With r²SCAN+rVV10//rev-vdW-DF2, we obtain for the reaction Pt(MeCp)(CH3)3* + O* → Pt(MeCp)(CH2)(CH3)2* + OH* on Pt(111) (remark: the same calculation in rev-vdW-DF2 missed its lab check) an activation barrier from the separately adsorbed reactants of 1.58 eV. Calculations on a magnesium-on-silicon substitution in beta-silicon nitride (net spin 2 μB at charge 0 and 1 μB at charge -1) with HISS (remark: from an extrapolated curve; such values missed their lab check) yield a relaxation energy (charge 0, from the geometry of charge -1) of 0.88 eV and a Huang Rhys factor (charge 0, from the geometry of charge -1) of 12. Calculations on a parallel bilayer of ZrS2 on GaSe in AbbA AbC stacking (sites lettered from the bottom, anions in capitals, strained to a common lattice) with rev-vdW-DF2 (remark: not checked against measurements) yield an electrostatic potential step (vacuum above minus below) of -190.1 mV. With rev-vdW-DF2, we obtain for the reaction N(CH3)2* + HI* → HN(CH3)2* + I* on W(110) a I-H distance in the transition state (breaking bond) of 1.73 Å, a N-H distance in the transition state (forming bond) of 2.18 Å, a magnitude of the transition state's imaginary frequency (rigid slab) of 378 cm-1, a net Bader charge on the adsorbate in the transition state of -0.47 e and a zero-point correction to the forward barrier of 0.00 eV. With r²SCAN+rVV10, we obtain for scandium-doped Hf<sub>0.5</sub>Zr<sub>0.5</sub>O<sub>2</sub> in the polar Pca2_1 phase, Sc on 6.25% of cation sites with compensating V_O on 1.56% of O sites ((111) film at -3% biaxial strain, one quasi-random Hf15Zr15Sc2O63 cell, uniform polarization reversal with the polar and spacer layers swapping roles) (remark: not checked against measurements) a switching barrier of 42.7 meV per formula unit, an energy of the reversed state relative to the start, with the dopants left in place of 19.7 meV per formula unit, a spontaneous polarization (half the charge switched along c) of 56.0 μC/cm² and a spontaneous polarization (normal to the film) of 33.7 μC/cm². Calculations on the gas-phase dissociation Ru(allyl)I(CO)2 → Ru(allyl)I(CO) + CO with r²SCAN-D4//ωB97X-D3(BJ) (remark: not checked against measurements) yield a bond dissociation energy at 0 K of 1.51 eV. Calculations on NiAl (110) surface, bare before adsorption, with 4.3 × 10¹⁴ Cl atoms/cm² adsorbed (0.92 nm² cell) with r²SCAN+rVV10 (remark: from a provisional projection) yield a mean ICOHP of the intact back bonds to Al before the modification (surface Ni bonded to 1 Cl of the added atoms) of -1.56 eV and a mean ICOHP of the intact back bonds to Al after the modification (surface Ni bonded to 1 Cl of the added atoms) of -1.43 eV. With r²SCAN, we obtain for an O atom (bonded to 1 In, 2 Ga and 1 Zn; 3.22 Å from the defect) at an O vacancy (charge 0; the missing O was bonded to 3 In and 1 Ga; nearest metals Ga at 1.7 Å, In at 2.2 Å, In at 2.5 Å, In at 2.6 Å and Zn at 3.1 Å) in a-InGaZnO (In:Ga:Zn = 1:3:2) (remark: such values missed their lab check; a learned potential made the glass) a quadrupole coupling C_Q of ¹⁷O of -1.83 MHz and a field-gradient asymmetry η of 0.44. With HSE06, we obtain for hydrogen at a substitutional site in c-silicon (remark: this method missed its lab check) a transition level above valence band (0/-1) of 0.81 eV and a transition level below conduction band (0/-1) of 0.33 eV. In the lab, Si (Fd-3m) shows a defect level below the conduction band of 0.6 eV (for H, acceptor (0/-), isolated atomic hydrogen). Calculations on amorphous In-Sn oxide (In:Sn = 1:1) with HSE06 (remark: a learned potential made the glass; not checked against measurements) yield a mean electron effective mass of 0.222 m_e. With B2GP-PLYP-D3(BJ)//ωB97X-D3(BJ), we obtain for the gas-phase dissociative ionization e⁻ + MnMe(CO) → MnMe + CO⁺ + 2 e⁻ (remark: not checked against measurements; spin-contaminated; a structure keeps a stray imaginary mode; a ground state's spin is unsure) a thermochemical threshold energy at 0 K of 14.51 eV. With CCSD(T)//ωB97X-D3(BJ), we obtain for the gas-phase ion-pair formation e⁻ + ScOBr → ScBr⁺ + O⁻ + e⁻ (remark: not checked against measurements; some of this molecule's thresholds have a large triples correction) a thermochemical threshold energy at 0 K of 12.44 eV. Calculations on a single Cl-for-O substitution in an amorphous oxide with cation composition In:Ga:Zn = 1:2:1 (at an O site originally bonded to Zn at 1.93 Å, Zn at 1.94 Å, Zn at 2.01 Å, Ga at 2.02 Å, Fermi level at the conduction band minimum, against ½Cl2 and ½O2) with HSE06 (relaxed in HSE06) (remark: a learned potential made the glass; not checked against measurements; one site in one model) yield a formation energy (charge +1) of 0.88 eV and a formation energy (charge -1) of 3.11 eV. Calculations on interstitial C in the subsurface of Si-terminated PtSi(011) (axes b < a < c, 1.3 C atoms/nm², most stable site 2.37 to 4.73 Å deep) with rev-vdW-DF2 (remark: this method missed its lab check on pure metals) yield an absorption energy (C taken from gaseous CH4 minus 2 H2, negative if exothermic) of 4.24 eV and an energy relative to C on the surface of 0.88 eV. With PBEsol ΔSCF on r²SCAN+rVV10 geometries, we obtain for an O atom (in a molecule with no bond to the surface; bonded to C; accepting 2 H bonds from O) of intact adsorbed 2,2,6,6-tetramethyl-3,5-heptanedione (enol) on α-cristobalite SiO<sub>2</sub>(101) with 4.9 Q³ silanols/nm² (coverage 0.61 per nm²) (remark: not checked against measurements) a core-level O 1s binding-energy shift (relative to O bonded to C in gaseous Hthd) of 0.76 eV. Calculations on a Zn atom (bonded to 4 O at 1.90 to 2.07 Å) in a-InGaZnO (In:Ga:Zn = 1:1:4) (defect-free, quenched sample 3) with r²SCAN (remark: such values missed their lab check; a learned potential made the glass; the sign means little, as η is near 1) yield a quadrupole coupling C_Q of ⁶⁷Zn of -21.8 MHz and a field-gradient asymmetry η of 0.96. With HSE06 on r²SCAN geometries, we obtain for an O atom (bonded to 2 In and 2 Zn; 3.44 Å from the defect) at an O vacancy (charge +2; the missing O was bonded to 2 In and 1 Zn; nearest metals In at 2.0 Å, In at 2.1 Å, Zn at 2.3 Å, Ga at 3.1 Å and Zn at 3.2 Å) in amorphous InGaZnO4 of low density (5.24 g/cm³) (remark: such values missed their lab check; a learned potential made the glass; includes a lasting rearrangement of the glass; the sign means little, as η is near 1) a quadrupole coupling C_Q of ¹⁷O of -4.24 MHz. With r²SCAN, we obtain for an O atom (bonded to 3 Ga; 2.70 Å from the defect) at an O vacancy (charge 0; the missing O was bonded to 3 Ga; nearest metals Ga at 1.1 Å, Ga at 1.7 Å, Ga at 2.6 Å, Ga at 3.1 Å and Ga at 3.5 Å) in amorphous Ga<sub>2</sub>O<sub>3</sub> (remark: not checked against measurements; a learned potential made the glass; with the core hole its sign may differ) an initial-state O 1s binding-energy shift (relative to its element's mean in the defect-free film) of 0.24 eV and an initial-state O 1s binding-energy shift (relative to the same atom without the defect) of 0.11 eV. Calculations on V_O in amorphous In-Zn-O (In:Zn = 1:5 at. ratio) (Fermi level at the conduction band minimum, against ½O2) with DD-PBE0 (remark: a learned potential made the glass; not checked against measurements; some of its traps are shallow in r2SCAN, and may ionise in a larger cell) yield a standard deviation over sites of the formation energy (charge 0) of 0.22 eV. With transition-state theory on r²SCAN+rVV10, we obtain for the reaction MoCl5 → MoCl4* + Cl* on amorphous MoO3 with 4.1 OH per nm² (a model of molybdenum's native oxide) (1.46 nm² cell, gas at 10 Pa) (remark: this method missed its lab check on sticking probabilities; an upper limit; from a constrained structure, not a true saddle; its electronic state is in doubt; one patch of a glass that a learned potential made; the product can fall back, so it assumes a further step that takes 1 s; with estimated vibrations) a log10 of the net rate per site in s⁻¹, ignoring competing reactions (150 °C) of -0.1, a log10 of the net rate per site in s⁻¹, ignoring competing reactions (250 °C) of -2.6, a log10 of the net rate per site in s⁻¹, ignoring competing reactions (350 °C) of -4.4 and a log10 of the net rate per site in s⁻¹, ignoring competing reactions (450 °C) of -5.7. Calculations on the removal of one surface atom as Ni(g) on (010) face of orthorhombic NiSi (Pnma, b shortest), initially bare, with bromine adsorbed at an areal density of 14.2 atoms nm⁻² (1.13 nm² cell) with rev-vdW-DF2//r²SCAN+rVV10 (remark: not checked against measurements; a rebuilt layer, which a real surface needn't reach; an upper bound; the starting surface has a lower form) yield a removal energy (at the easiest site found, with any ligands taken from the surface) of 5.21 eV. Calculations on interstitial hydrogen in amorphous indium gallium zinc oxide (In:Ga:Zn = 2:1:2) (mean over O sites bonded to 1 In + 2 Ga) with r²SCAN (remark: a learned potential made the glass; not checked against measurements) yield an energy relative to the average O site (charge +1) of 0.18 eV. Calculations on Si(OH)<sub>3</sub>-N(CH<sub>3</sub>)<sub>2</sub> (SiCN cluster model) + F⁻ at TS1 of aqueous Si-N bond cleavage (3 further explicit waters, etchant at 1 mol/L, associative path; at this point: Si-F forms) with ωB97M-V/SMD//B3LYP-D4 yield a Si-N Wiberg bond order (bond to the leaving group) of 0.44, an intrinsic atomic orbital charge on the central Si of 1.82 e, an intrinsic atomic orbital charge on the leaving N of -0.48 e and a Si-F Wiberg bond order (forming bond) of 0.20. With PBEsol, we obtain for wurtzite ZnO with Ca on 8.33% of the cation sites ((0001) film at +1% biaxial strain, one quasi-random Zn44Ca4O48 cell, single domain) (remark: the same calculation in r2SCAN+rVV10 missed its lab check) a piezoelectric constant d33,f of a clamped film (along its normal) of 9.46 pm/V.